Computed values

Compound	Space group	Case	Theory	Remark	Result
Ba5Mg intermetallic	P4/mmm	-	r²SCAN+D3(BJ)	-	calculated E_gap 0.00 eV
Ru2Al3 intermetallic	I4/mmm	-	r²SCAN+SOC	-	electronic DOS in a window of about ±0.4 eV centered on the Fermi energy 0.291 states/eV per atom
TaNi2Al intermetallic	-	(110) film, approximately 13 Å thick	HSE	-	calculated E_gap 0.00 eV
HgZn3STe3	P3m1	neutral Zn vacancy (next to 3 S and 1 Te), 32-atom cell, from the pure elements	MS0	doubtful: it includes the strain energy of another functional's geometry	formation enthalpy 1.72 eV
sodium thallium sulfide (NaTlS3)	Cm	neutral antisite Na on the Tl sublattice, relative to the pure elements, supercell of 30 atoms	HSE	doubtful: it includes the strain energy of another functional's geometry	formation enthalpy -1.33 eV
zinc molybdenum oxide (Zn2Mo3O8)	P63mc	Mn substituting for Zn (6-fold site), 1 of 4 replaced	r²SCAN	doubtful: this method may have relaxed the cell to another structure than the given one	ΔE_sub -0.98 eV
Sr2CaI6	-	Se substituting for I (next to 2 Ca and 1 Sr) in a sheet, 1 in 18	GGA-PBEsol	-	IP 6.12 eV
Fe5Co5PtNi intermetallic	Imm2	neutral Co vacancy defect (site 2 of 5), relative to the pure elements, supercell of 24 atoms	r²SCAN	-	formation enthalpy 1.61 eV
CrCu8 intermetallic	I4/mmm	(110) face, t_film = 10.8 Å	r²SCAN	doubtful: the result may have an error that comes from the set-up or the analysis	largest local magnetic moment (spin contribution) 3.473 Bohr magnetons
Al1 As2 B1	P-4m2	(100) face, t_film = 16.4 Å	r²SCAN	-	electron affinity 4.47 eV
BaRuIn3	R-3m	Ag substituting for Ru, 1 in 7	r²SCAN	-	ΔE_sub 1.21 eV
MgAg2GeS4	I-4	(100) surface, 5.6 Å film	GGA-PBEsol	-	surface energy 0.44 J m-2